DFT results

* Ni3Al4 (C2/m): EAM (force field) (remark: without LO-TO splitting) highest-frequency Γ mode without LO–TO splitting 374 cm⁻¹
* PdNiSi2 (Pmn21): MACE-MPA-0 (machine-learned potential) (remark: without LO-TO splitting) highest-frequency Γ mode without LO–TO splitting 380 cm⁻¹
* WMoGeSi3 (Amm2): PET-OMat-S (machine-learned potential) (remark: without LO-TO splitting) highest-frequency Γ mode without LO–TO splitting 398 cm⁻¹
* PdBiSb (P-1): DFT (LDA) (remark: without LO-TO splitting) highest-frequency Γ mode without LO–TO splitting 181 cm⁻¹